When TlInGaI3 in P2_1/m, no. 11 is calculated with r2SCAN+rVV10, the net moment is 0.00 μB/atom.

We ran DFT (r2SCAN) on Ge3SiO4Se4 in P-4, no. 81 and found that its density is 4.20 g/cm³, its energy above competing phases is 135 meV/atom and its cohesive energy is 4.38 eV/atom.

We ran linear response in r2SCAN on ScTi4N5 in I4/m, no. 87 (spin-orbit: if heavy) and found that its electron-phonon coupling λ is 0.70.

When the LuY6SbSe7(100) surface in F-43m, no. 216 is calculated with DFT (r2SCAN), the surface energy is 0.53 J/m2.